Computed values

Calculations on Ca3Mg2Fe(CO3)6 in P-1 with r²SCAN yield a V/N of 10.7 Å3/atom. With r2SCAN+DMFT at 600 K with a fixed double counting, we obtain for alpha-Fe6Ga5 a relative DMFT spectral weight of the magnetic ions at the poorer gap edge (taken as 0 for no gap or a gap set by a wide band) of 0.00 % and a DMFT lasting moment m averaged over the Fe sites of 1.46 μB.